First-principles data

[B3LYP-D4/C-PCM] the first transition state in the aqueous cleavage of the Si-Si bond of SiH3-SiH3 (a cluster model of silicon) by water, 4 further explicit waters, in pure water, associative path; at this point: Si-O forms and 2 H transfers: internuclear distance of the scissile Si–Si bond to the leaving group = 2.350 Å, unsigned wavenumber of the imaginary mode = 696 1/cm, internuclear distance of the nascent Si–O bond = 2.006 Å, angle between the forming bond and the leaving-group bond = 90 degrees